Computed values

Calculations on Ir1 La1 Zn1 (#62) with PET-OMAD-S (machine-learned potential) yield a formation energy of -0.62 eV atom⁻¹.

With r²SCAN, we obtain for Be3 Hg1 Mg1 Te6 Zn1 (#8) a formation energy of -0.46 eV atom⁻¹.

Calculations on Hf1 Mo1 Se8 Sn2 (#12) with LDA (remark: not the ground state; doubtful: it includes the strain energy of another functional's geometry) yield a formation energy of -0.53 eV atom⁻¹.

With MACE-MPA-0 (machine-learned potential), we obtain for As1 Ca1 Cu1 (#189) a formation energy of -0.70 eV atom⁻¹.

Calculations on Nb1 Ni1 Si1 (#62) with r²SCAN yield a formation energy of -0.76 eV atom⁻¹.

With r²SCAN, we obtain for C8 Ge4 Si3 Sn1 (#42) a formation energy of 0.15 eV atom⁻¹.

Calculations on Pd1 Te5 (#10) with GGA-PBEsol yield a formation energy of -0.17 eV atom⁻¹.

Calculations on CsAu2P (Cmcm) with r²SCAN yield a formation energy of -0.52 eV atom⁻¹.